DFT results

HSE06 gives Al8 Pt6 Si1 (R3̄) a formation energy of -1.09 eV per atom.